## Cu substituting for Si at the coincidence interface of Si-terminated CoSi2(111) with Si-terminated 3C-SiC(111), one solute atom per 1.10 nm², matched at 9:13 surface cells, rotated by 13.9°, SiC strained by 1.5% and 1.5%
DFT-r2SCAN results
remark: not checked against measurements; an idealized interface, with no sites tried inside the SiC
free-surface segregation energy from a substitutional site in bulk CoSi2 (negative if bound) (solute on the CoSi2 fracture surface): -0.27 eV

## Cu occupying an interfacial Si site in the coincidence-matched Si-terminated CoSi₂(111)/N-terminated WC-type TaN(0001) heterostructure, 0.86 nm² of interface per solute atom, surface cell ratio 7:12, relative rotation 10.9°, residual TaN strain -2.2% / -2.2%
DFT-r2SCAN results
remark: not checked against measurements; an idealized interface, with no sites tried inside the TaN; a lower structure may exist; the clean interface may be only metastable; the conductor would break within itself first; the fracture surfaces are metastable
free-surface segregation energy from a substitutional site in bulk CoSi2 (negative if bound) (solute on the CoSi2 fracture surface): -0.25 eV

## Si-terminated CoSi₂(111)/Ru(0001) coincidence interface with Cu on the Co site, one solute atom per 0.86 nm², with Ru strained 2% and 2% to fit a 7:13 surface-cell match at 5.2° rotation
DFT-r2SCAN results
remark: not checked against measurements; an idealized interface, with no sites tried inside the Ru; the conductor would break within itself first
free-surface segregation energy from a substitutional site in bulk CoSi2 (negative if bound) (solute on the CoSi2 fracture surface): -0.59 eV